When a surface In atom (bonded to 3 P, and to O of the adsorbate; 0.5 Å below the adsorbate-free surface's top heavy atom) beside intact adsorbed acetylacetone (enol) on clean InP(110) slab (coverage 0.68 per nm²) is calculated with r²SCAN+rVV10, the shortest bond length In-P is 2.53 Å, the longest bond length In-P is 2.54 Å and the bond length In-O (to the adsorbate) is 2.31 Å.